Simulation summary

PbSnI2Br2, sheet
functional: DFT (PBEsol)
energy of mixing from PbSnBr4 and PbSnI4 as such sheets: 5.820 meV/atom